Calculated properties

Pt1 Rh4 [I4/m]; HSE06; computed band gap: 0.00 eV
C38-type MnAlGe, biaxially strained by +2% in the (110) plane; r2SCAN (remark: without LO-TO splitting); highest Γ-point phonon frequency: 320 cm^-1